Task: estimate the r2SCAN+rVV10 result for C₆H₈N₃S₅Re in #2.
Answer: electron effective mass 3.12 electron masses